Computed values

formula; case; method; remark; result
amorphous oxide of Ga and Zn in the atomic ratio 1:1; "Ga atom (bonded to 5 O; 2.62 Å from the defect) at interstitial H (charge +1; as a hydroxyl; nearest metals Zn at 2.3 Å, Ga at 2.3 Å, Zn at 2.4 Å, Ga at 2.6 Å and Ga at 2.6 Å)"; r²SCAN; "such values missed their lab check; a learned potential made the glass"; "⁷¹Ga quadrupole coupling C_Q (eQV_zz/h) 20.6 MHz; ηQ 0.48"
amorphous In-Ga-Zn oxide (In:Ga:Zn = 3:2:1); "Ga atom (bonded to 4 O; to 5 O without the defect; 2.16 Å from the defect) at an O vacancy (charge 0; the missing O was bonded to 2 In and 1 Ga; nearest metals In at 1.5 Å, In at 1.8 Å, Ga at 2.2 Å, In at 3.6 Å and Ga at 3.7 Å)"; HSE06 on r²SCAN geometries; "such values missed their lab check; a learned potential made the glass; the structure isn't a minimum in HSE06"; ⁷¹Ga quadrupole coupling C_Q (eQV_zz/h) 19.9 MHz
a-In–Ga–Zn–O with cation ratio In:Ga:Zn = 1:2:1; "Ga atom (bonded to 5 O; to 4 O without the defect; 3.58 Å from the defect) at interstitial H (charge -1; as H on metal; nearest metals Ga at 1.6 Å, In at 2.1 Å, Zn at 2.9 Å, Zn at 3.4 Å and Zn at 3.4 Å)"; LAK on r²SCAN geometries; "such values missed their lab check; a learned potential made the glass; usually not the lowest form at this charge; includes a lasting rearrangement of the glass; the sign means little, as η is near 1"; ⁷¹Ga quadrupole coupling C_Q (eQV_zz/h) -16.2 MHz
amorphous Ga-Zn oxide (Ga:Zn = 2:1); "Ga atom (neighbours O at 1.80, 1.87 and 1.90 Å; H at 1.60 Å; nearest metal Ga at 2.83 Å; 1.6 Å from the defect) at an O vacancy holding one H (charge +1; as H on metal; the missing O was bonded to 2 Ga and 2 Zn; nearest metals Ga at 1.7 Å, Ga at 2.2 Å, Zn at 2.5 Å, Zn at 2.5 Å and Zn at 2.9 Å)"; HSE06 on r²SCAN geometries; "such values missed their lab check; a learned potential made the glass"; "⁷¹Ga quadrupole coupling C_Q (eQV_zz/h) -21.8 MHz; ηQ 0.78"